Computed values

Crystal; System; Method; Remark; Electron-impact total ionization cross section (TICS) at 10 eV [Å²]; Electron-impact total ionization cross section (TICS) at 12 eV [Å²]; Electron-impact total ionization cross section (TICS) at 15 eV [Å²]; Electron-impact total ionization cross section (TICS) at 20 eV [Å²]; Electron-impact total ionization cross section (TICS) at 30 eV [Å²]; Electron-impact total ionization cross section (TICS) at 50 eV [Å²]
gaseous Se(iPr)2; name: diisopropylselenium; binary-encounter-Bethe (BEB) theory on G0W0 levels//ωB97X-D3(BJ); not checked against measurements; 0.610; 1.58; 4.02; 9.26; 16.6; 22.0